{"compound": "RhScGe", "space_group": "Pnma, no. 62", "method": "DFT-r2SCAN", "bulk modulus K [GPa]": 147}
{"compound": "InMg₃Y₂", "space_group": "Fmmm, no. 69", "method": "DFT-r2SCAN", "DOS at E_F [per eV per atom]": 0.68}
{"compound": "Cs2CoS2", "space_group": "Ibam", "method": "r²SCAN+rVV10", "elastic shear modulus [GPa]": 6.8, "Young modulus [GPa]": 18.7, "negative ratio of transverse to axial strain": 0.38, "density ρ [g/cm^3]": 4.21, "bulk modulus B [GPa]": 25.4, "universal anisotropy index A^U": 13}
{"compound": "Pt₁₄VTa", "space_group": "P4/mmm, no. 123", "method": "DFT-r2SCAN", "E_form [eV/atom]": -0.4}
{"compound": "Bi₄Sc₂Ba₃", "space_group": "C2/m, no. 12", "method": "r²SCAN+rVV10", "atomic volume [Å³/atom]": 39}
{"compound": "Sn₂AgK₆", "space_group": "R3̄m, no. 166", "method": "DFT-r2SCAN", "magnetic moment per atom [μB per atom]": 0.1}
{"compound": "Mo₂Y₅LiO₁₂", "space_group": "Cm, no. 8", "method": "r²SCAN+U", "electron effective mass at 4° from the a axis [mₑ]": 8.6, "electron effective mass along b [mₑ]": 20}
{"compound": "Sn₂Rb₃Br₄Cl₃", "space_group": "Imm2, no. 44", "method": "DFT-HSE06", "computed energy band gap [eV]": 2.2}
{"compound": "GaNi₁₄As", "space_group": "P4/mmm, no. 123", "method": "DFT-r2SCAN", "n(As 4s) per atom summed over filled states": 1.7, "occupied As 4s band center relative to the Fermi level [eV]": -12.68, "n(As 4p) per atom summed over filled states": 3.7, "occupied As 4p band center relative to the Fermi level [eV]": -5.77}
{"compound": "Au₅Sc₄La", "space_group": "P4/mmm, no. 123", "method": "DFT-r2SCAN", "abs. cross section per particle volume (small sphere in water, 400–700 nm) [μm²/μm³]": 27, "abs. cross section per particle volume (small sphere in water, 700–1350 nm) [μm²/μm³]": 7.8}
{"compound": "NbTa₂Ti₅", "space_group": "Fmm2, no. 42", "method": "DFT-r2SCAN", "atomic volume [Å³/atom]": 18}
{"compound": "Sc4Sb3", "space_group": "C2/m", "method": "DFT-r2SCAN", "DOS at E_F with SOC [per eV per atom]": 0.59}
{"compound": "Cs2RbNpCl6", "space_group": "P21/c", "method": "r²SCAN+rVV10 shifted to the HSE06 gap", "long-wavelength index of refraction": 1.60, "electronic contribution to the dielectric constant": 2.56, "refractive index n (λ = 589 nm)": 1.62, "zero-frequency electronic birefringence Δn(0)": 0.017, "optical birefringence at 589 nm": 0.019, "V_d": 47}
{"compound": "AlTmGe", "space_group": "Cmcm, no. 63", "method": "DFT-r2SCAN", "atomic volume [Å³/atom]": 19}
{"compound": "Ba2Ag3Al4Ge", "space_group": "P-4m2", "method": "DFT-r2SCAN", "atomic volume [Å³/atom]": 23}
{"compound": "Ba3IrC4", "space_group": "C2/m", "method": "DFT-r2SCAN", "reflectance at 450 nm [%]": 34, "reflectance at 550 nm [%]": 36, "reflectance at 633 nm [%]": 35, "reflectance at 650 nm [%]": 35}
{"compound": "Zn₂Zr₃Mg", "space_group": "P4/mmm, no. 123", "method": "DFT-r2SCAN", "bare intraband plasma frequency ħω_p [eV]": 2.06, "energy of the lowest-lying plasmon [eV]": 14.77, "solar energy absorption of an opaque layer [%]": 43, "T_vis of a 10 nm film [%]": 17, "width of the energy range where the principal components of Re ε differ in sign [eV]": 0.00, "average interband ε₂ between 800 and 2500 nm": 32}
{"compound": "Cs3Ca2At2Cl5", "space_group": "I4/mmm", "method": "r²SCAN+rVV10", "ab-plane hole mass [mₑ]": 1.4}
{"compound": "CuPdYLa", "space_group": "Amm2, no. 38", "method": "DFT-r2SCAN", "average La Bader charge [e]": 1.29, "average Y Bader charge [e]": 1.56, "average Pd Bader charge [e]": -1.62, "average Cu Bader charge [e]": -1.23}
{"compound": "BeCsI₃", "space_group": "C2/m, no. 12", "method": "r²SCAN+rVV10", "average Bader volume of Cs [Å³]": 40.2, "average Bader volume of Be [Å³]": 2.7, "average Bader volume of I [Å³]": 51.6}
{"compound": "Zr3CoAl3Si2", "space_group": "P-62m", "method": "DFT-r2SCAN", "minimum Co–Al interatomic distance [Å]": 2.50, "minimum Al–Si interatomic distance [Å]": 2.59, "minimum Zr–Co interatomic distance [Å]": 2.63}
{"compound": "Au₂GeSb", "space_group": "Pmmn, no. 59", "method": "DFT-r2SCAN", "partial DOS of Au 5d states at E_F per eV and Au atom": 0.12, "partial DOS of Ge 4s states at E_F per eV and Ge atom": 0.076, "partial DOS of Ge 4p states at E_F per eV and Ge atom": 0.50, "partial DOS of Sb 5s states at E_F per eV and Sb atom": 0.042, "partial DOS of Sb 5p states at E_F per eV and Sb atom": 0.59}
{"compound": "Zn₂CuHf", "space_group": "Cmcm, no. 63", "method": "DFT-r2SCAN", "principal component of the electric field gradient at the hafnium site [×10²¹ V/m²]": -25.6, "η_Q(Hf)": 0.39, "Hf quadrupolar coupling constant C_Q (absolute value) [MHz]": 2089, "Hf NQR frequency ν_NQR (highest line) [MHz]": 441, "principal component of the electric field gradient at the copper site [×10²¹ V/m²]": 3.41, "η_Q(Cu)": 0.40}
{"compound": "La₅AsTe₄", "space_group": "I4/mmm, no. 139", "method": "r²SCAN+rVV10", "remark": "metallic, and in good metals electrons carry most of the heat", "electronic thermal conductivity at room temperature from the Wiedemann–Franz law (r2SCAN) [W/m·K]": 22, "K/μ": 2.12, "longitudinal acoustic velocity [km/s]": 3.96, "transverse sound velocity [km/s]": 2.13, "average speed of sound [km/s]": 2.38, "Θ_D [K]": 221, "minimum phonon thermal conductivity [W/m·K]": 0.45}
{"compound": "WCrSi2", "space_group": "P4mm", "method": "DFT-r2SCAN", "atomic volume [Å³/atom]": 13}
{"compound": "AlIrCeH₂", "space_group": "P6₃/mmc, no. 194", "method": "DFT-r2SCAN", "11 component of the elastic stiffness tensor in Voigt notation [GPa]": 169, "12 component of the elastic stiffness tensor in Voigt notation [GPa]": 119, "13 component of the elastic stiffness tensor in Voigt notation [GPa]": 60.5, "33 component of the elastic stiffness tensor in Voigt notation [GPa]": 106, "44 component of the elastic stiffness tensor in Voigt notation [GPa]": 62.6}
{"compound": "NbBO₄", "space_group": "I4̄, no. 82", "method": "DFT-r2SCAN", "m_e* in the ab plane [mₑ]": 3.2, "electron effective mass along the c axis [mₑ]": 3.7}
{"compound": "SnGa₄Sb₂Te", "space_group": "I4̄2m, no. 121", "method": "GW (G0W0 from r²SCAN)", "computed energy band gap [eV]": 0.7}
{"compound": "Sr3MgIn3", "space_group": "C2/m", "method": "DFT-r2SCAN", "44 component of the elastic stiffness tensor in Voigt notation [GPa]": 23.5, "55 component of the elastic stiffness tensor in Voigt notation [GPa]": 16.9, "66 component of the elastic stiffness tensor in Voigt notation [GPa]": 21.1, "15 component of the elastic stiffness tensor in Voigt notation [GPa]": -1.7, "25 component of the elastic stiffness tensor in Voigt notation [GPa]": 0.2, "35 component of the elastic stiffness tensor in Voigt notation [GPa]": 0.4}
{"compound": "BiGaSc₂", "space_group": "Cmcm, no. 63", "method": "DFT-r2SCAN", "resistivity × MFP, worst axis [×10⁻¹⁶ Ω m²]": 66.4}
{"compound": "RuTaS₄", "space_group": "Pmn2₁, no. 31", "method": "r²SCAN+rVV10", "magnetic moment per atom [μB per atom]": 0.0}
{"compound": "Al₁₆Co₃Y₄", "space_group": "P4/mmm, no. 123", "method": "DFT-r2SCAN", "bare intraband plasma frequency ħω_p [eV]": 2.66, "lowest principal unscreened plasma frequency [eV]": 1.42, "energy of the lowest-lying plasmon [eV]": 15.56, "solar energy absorption of an opaque layer [%]": 44, "T_vis of a 10 nm film [%]": 19, "width of the energy range where the principal components of Re ε differ in sign [eV]": 0.00}